Calculated properties

BaPt2Cu2Au (Cccm, no. 66) was studied in SG4, where its enthalpy of formation equals -0.29 eV per atom.

VTaNbC3 (P3m1, no. 156) was studied in r2SCAN+SOC, where its enthalpy of formation equals -0.64 eV per atom.